First-principles data

hexagonal SrHf3N4 (P63/mmc) was studied in r²SCAN, where its ρλ along the worst axis equals 24.5 ×10⁻¹⁶ Ω m².

Within r²SCAN, tetragonal NdSe2 (P4/nmm) is found to have a real part of the relative permittivity at 633 nm of 1.8 and an imaginary part of the relative permittivity at 633 nm of 1.9.

Within r2SCAN+U, orthorhombic Al2CrO5 (Cmcm) is found to have an energy offset ΔE to the next same-spin valence band of 0.17 eV.

Within r2SCAN+rVV10 shifted to the HSE06 gap, monoclinic Rb5TlI6 (C2/m) is found to have an absorption threshold for vertical transitions at α = 1 μm⁻¹ of 4.75 eV, a computed E_onset − Eg of 0.03 eV, an absorption threshold for vertical transitions at α = 10 μm⁻¹ of 4.89 eV, a linear absorption coefficient (direct transitions, 589 nm) of 0.00 per μm and an ideal PCE at 0.5 μm absorber thickness (direct transitions only) of 0.0 %.